Simulation summary

PET-OMat-S (machine-learned potential) gives intermetallic NbMo in Cmmm, No. 65 (-1.5% equibiaxial strain in (100)) an energy relative to the unstrained cell of 8.525 meV/atom and a mean in-plane stress, positive in tension of -5.490 GPa.